Simulation summary

cubic Ag9GaS6 in P213, no. 198 was studied in r2SCAN+rVV10, where its hydrogenic donor binding energy equals 14.08 meV, its donor Bohr radius equals 35.0 Å and its ε_static (point-charge screening) equals 14.6.
orthorhombic K2CuVSe4 in Fddd, no. 70 was studied in r2SCAN+rVV10, where its mass per unit volume equals 3.95 g/cc, its formation energy with respect to competing phases equals -17 meV atom⁻¹ and its cohesive energy equals 3.76 eV atom⁻¹.